crystal  symmetry  case  method  result
In5Ga2SbN8  P3m1  on the lattice of In5Ga2AlN8  HSE06 hybrid DFT  density of states within about 0.4 eV of the Fermi level 0.077 states/eV per atom
Cr4Al11  P-1  -  TM  density of states within about 0.4 eV of the Fermi level 0.480 states/eV per atom; spin polarisation near the Fermi level -27.61 %; largest spin moment on one atom 1.713 μB
Ag-Ni-Cu-Sn compound AgNi8CuSn2  P3m1  -  r2SCAN+rVV10  density of states within about 0.4 eV of the Fermi level 1.015 states/eV per atom
hafnium cobalt nickel germanide Hf4CoNi3Ge4  I-42m  ε_biax = -2% in the (001) plane  GAM  density of states within about 0.4 eV of the Fermi level 0.604 states/eV per atom
Ti-Nb-Fe-Ir compound Ti6Nb3FeIr2  Cmmm  -  DFT (PBEsol)  density of states within about 0.4 eV of the Fermi level 0.909 states/eV per atom; spin polarisation near the Fermi level 1.99 %; largest spin moment on one atom 0.256 μB
Ta6W5Al  Immm  -  DFT (PBEsol)  density of states within about 0.4 eV of the Fermi level 0.664 states/eV per atom; shear modulus (Hill average) 97.37 GPa; Young's modulus (Hill average) 257.9 GPa; Poisson's ratio (Hill average) 0.324; longitudinal speed of sound in a polycrystal 4.693 km/s; transverse speed of sound in a polycrystal 2.393 km/s
Pd2PSb2Cl  P2_1  -  DFT (PBEsol)  density of states within about 0.4 eV of the Fermi level 0.292 states/eV per atom
Pu2C3-type yttrium sesquicarbide  -  under uniaxial strain of -3% in the [110] direction  r2SCAN meta-GGA  density of states within about 0.4 eV of the Fermi level 0.291 states/eV per atom; energy relative to the unstrained cell 3.644 meV/atom; uniaxial stress, positive in tension -4.372 GPa